Simulation summary

Task: estimate the TM result for In2CuAu2Ag (P3m1, trigonal) (remark: doubtful: it includes the strain energy of another functional's geometry).
Answer: enthalpy of formation -0.04 eV per atom

Q: What does SCAN+rVV10 give for Mn2Pt2PdNi (P4mm) (remark: doubtful)?
A: The mean atomic volume is 14.0 Å³ per atom.

Task: estimate the GGA-PBEsol result for GaCoRuZr (F-43m, cubic).
Answer: electronic density of states near the Fermi level (within about 0.2 eV) 0.153 states/eV per atom, avg. Fermi velocity vF 3.436 10⁵ m/s, modulus of rigidity (Hill average) 89.37 GPa, E_VRH 233.4 GPa, C11 315.7 GPa and C12 143.0 GPa

Task: estimate the HISS result for CoAg2GeSe4 (Pmn2_1, orthorhombic) (moments aligned in the same direction).
Answer: largest single-site spin moment (m_max) 2.464 Bohr magnetons